Computed values

trigonal PtPd2Li3 [P-3m1, no. 164] was studied in r2SCAN meta-GGA, where its phonon-limited resistivity at 300 K along the best direction equals 2.97 μΩ cm, its ratio of the highest to the lowest resistivity by direction equals 4.06, its phonon-limited resistivity at 77 K by Ziman's formula in r2SCAN equals 0.65 μΩ cm, its rise of the phonon-limited resistivity with temperature at 300 K in r2SCAN equals 0.365 % per K, its Drude lifetime of the electrons at 300 K in r2SCAN equals 30.6 fs and its plasma energy in r2SCAN equals 6.35 eV.

Na2Te4O9 [P-1] was studied in AMSET (r²SCAN's bands fitted to HSE06's, with spin-orbit coupling), where its Seebeck coefficient with 10¹⁹ holes per cm³ at 300 K by AMSET equals 428 μV/K, its rate at which polar phonons scatter holes in the pure crystal at 300 K equals 224.3 per ps and its share of polar phonons in the pure crystal's scattering of holes at 300 K equals 70 %.